Calculations on H at the Σ11 symmetric tilt grain boundary of bcc Mo with boundary plane (332) and tilt axis [1-10] (preferred segregation site, areal solute density 1/0.93 nm⁻²) with r²SCAN yield a r_min(H–Mo) measured from the solute of 1.98 angstrom, a Bader charge of the hydrogen solute of -0.48 e and an atomic volume of the H solute (Voronoi) of 10.0 Å3.